## clean anatase TiO2(101), surface Ti atom (bonded to 5 O, and to O of the adsorbate; 0.7 Å below the adsorbate-free surface's top heavy atom) beside intact adsorbed H2O2, adsorbed at an areal density of 0.86/nm²
HSE06 ΔSCF on r2SCAN+rVV10 geometries results
remark: less sure for a transition metal in a compound
Ti 2p3/2 relative binding energy (substrate line set to zero): 0.00 eV

## clean C54 TiSi2(001) surface, surface Ti atom (bonded to 8 Si, and to O of the adsorbate; 0.2 Å above the adsorbate-free surface's top heavy atom) beside intact adsorbed MoOCl4, adsorbed at an areal density of 0.64/nm²
RPBE ΔSCF on r2SCAN+rVV10 geometries results
remark: its lab check passed, but had no case like this; the thin slab distorts; the surface is metastable, as it has a lower form; partly dissociated, with a bond stretched by over 18%; at best metastable, as a reacted form is lower
Ti 2p3/2 relative binding energy (substrate line set to zero): 0.77 eV

## clean TiN(100), surface Ti atom (bonded to H and 5 N; 0.1 Å below the adsorbate-free surface's top heavy atom; one of 2 alike) beside intact adsorbed SiH3(NMe2), adsorbed at an areal density of 0.86/nm²
RPBE ΔSCF on r2SCAN+rVV10 geometries results
remark: its lab check passed, but had no case like this
Ti 2p3/2 relative binding energy (substrate line set to zero): 0.04 eV

## clean Pt(111) surface, Ti atom (in Cl3Ti; bonded to 3 Cl, and to 3 Pt of the surface) of the adsorbed product of the step TiCl4 → TiCl3* + Cl*, adsorbed at an areal density of 0.94/nm²
RPBE ΔSCF on r2SCAN+rVV10 geometries results
remark: not checked against measurements; the program warned about the relaxation's electronic state; the product may have lower forms; less sure for a transition metal in a compound
work-function-corrected Ti 2p3/2 binding energy shift vs. Ti with 4 bonded Cl neighbours in TiCl4 vapour (Φ of the adsorbate-free surface added): -3.69 eV

## clean GaAs(110), Ti atom (bonded to 4 N, and to As of the surface) of intact adsorbed Ti(NMe2)4, adsorbed at an areal density of 0.74/nm²
PBEsol ΔSCF on r2SCAN+rVV10 geometries results
remark: not checked against measurements; less sure, as electrons probably drifted into a level that the hole pulls down; less sure for a transition metal in a compound
core-level Ti 2p3/2 binding-energy shift (relative to Ti bonded to 4 N in gaseous Ti(NMe2)4): 0.48 eV